| crystal | theory | net Bader charge on the adsorbate [e] | work function change on adsorption (one adsorbate per 1.03 nm²) [eV] | highest harmonic wavenumber of the adsorbate [cm-1] |
|---|---|---|---|---|
| cyclo[C(CH3)CH2CH2CH2CH2](ads) on Ir(111) | rev-vdW-DF2 | -0.01 | -0.95 | 2994 |